DFT results

formula; system; method; remark; result
atomic O on the Si-terminated C49-TiSi2(021) surface; axes a < c < b, the most weakly bound atom of an adsorbed layer of 4.9 O atoms/nm² (4 per cell), with the others left on the surface, most stable site; rev-vdW-DF2; the real surface would probably be partly covered by its own adatoms; "largest displacement of a host atom (in the cell, from all its O atoms together) 0.51 Å; strain energy of the host lattice (in the cell, from all its O atoms together) 1.72 eV"
transition-state structure for O diffusing into the Ru(10-10) slab; O overlayer of 10.1 nm⁻² (7/cell), least-bound adatom between its lowest-energy sites at depth ≤ 2.15 Å and at 2.15–4.3 Å, the rest remaining on the surface; rev-vdW-DF2; the saddle leads to a state with another adatom moved; "largest displacement of a host atom (in the cell, from all its O atoms together) 0.65 Å; strain energy of the host lattice (in the cell, from all its O atoms together) 3.62 eV"
the transition state for diffusion of B into the Sc-terminated ScSi(010) surface; axes c < a < b, 1.7 B atoms/nm², between its most stable site on the surface and that up to 2.15 Å deep; rev-vdW-DF2; -; "largest displacement of a host atom 0.50 Å; strain energy of the host lattice 1.01 eV"
the transition state for diffusion of F into the stepped Rh(211) surface; the most weakly bound atom of an adsorbed layer of 5.6 F atoms/nm² (4 per cell), with the others left on the surface, between its most stable site up to 2.15 Å deep and that 2.15 to 4.3 Å deep; rev-vdW-DF2; the saddle leads to a state with a displaced host atom; "largest displacement of a host atom (in the cell, from all its F atoms together) 1.15 Å; strain energy of the host lattice (in the cell, from all its F atoms together) 3.79 eV"
atomic Si adsorbate on the Al-terminated NiAl (100) facet; 1.5 Si/nm², most stable site; rev-vdW-DF2; -; "largest displacement of a host atom 0.15 Å; strain energy of the host lattice 0.08 eV"